Calculated properties

Crystal & Space group & Functional & Result \\
\hline
CaSnSe$_2$ & P4/mmm & LDA & average volume per atom 25.1 Å^3/atom \\
ZnGa$_2$SnO$_6$ & P-3m1 & PET-MAD-S 1.6+D3(BJ) (machine-learned potential) & bulk modulus B 76 GPa \\
CuYTe$_2$ & I-42d & r²SCAN & average volume per atom 33.2 Å^3/atom \\
LiInSeS & I2$_1$2$_1$2$_1$ & DD-r2SCANH & computed bandgap 3.54 eV \\
NaCuS & P4/nmm & HSE & average volume per atom 17.0 Å^3/atom \\
SrBaAl2 & Amm2 & GGA-PBEsol & average volume per atom 34.6 Å^3/atom \\
LiZrRuBi & F-43m & HSE & average volume per atom 17.1 Å^3/atom \\
Ta4AuIn3 & P4/mmm & optB88-vdW & computed bandgap 0.00 eV \\